DFT results

crystal & space group & system & method & result \\
\hline
TeBr2Cl2 & C2/c, No. 15 & - & HSE06 hybrid DFT & theoretical minimum direct energy gap 3.45 eV \\
Li2ZnGeTe4 & I-4 & - & r2SCAN meta-GGA & theoretical density 4.59 g cm⁻³; signed distance to the hull of all other phases (positive above) -3 meV per atom; cohesive energy 2.82 eV/atom \\
LuAgSe2 & P-3m1, No. 164 & - & HSE06 hybrid DFT & theoretical minimum direct energy gap 2.54 eV \\
PbY2I2 & P-3m1 & - & HSE06 hybrid DFT & theoretical bandgap energy 0.32 eV \\
Ti2CO & R-3m & - & anisotropic Eliashberg theory in PBEsol & superconducting critical temperature T_c (anisotropic Migdal–Eliashberg) 1.0 K \\
Na32PdO15 & Im-3m, No. 229 & gap: G0W0 & the Bethe-Salpeter equation (on r2SCAN's bands, from G0W0's gap) & theoretical energy of the lowest optically active exciton (with E_g from G0W0) 2.76 eV \\
Na3NbO4 & C2/m & - & r2SCAN+rVV10 & theoretical bandgap energy 4.52 eV \\
scandium(III) selenide (Sc2Se3) & P-31m, No. 162 & - & r2SCAN meta-GGA & net magnetization 0.00 μ_B/atom \\